{"formula": "tetragonal Ru2LaSrSi2", "sg": "P4mm", "case": "neutral v_La, calculated in a cell of 24 atoms", "xc": "hybrid DFT (HSE06)", "density of states within about 0.4 eV of the Fermi level [states/eV per atom]": 0.360}
{"formula": "LaCuO3", "sg": "Ama2", "case": "Ca substituting for La, 1 in 8", "xc": "WC", "remark": "doubtful: it includes the strain energy of another functional's geometry", "substitution energy [eV]": 3.6}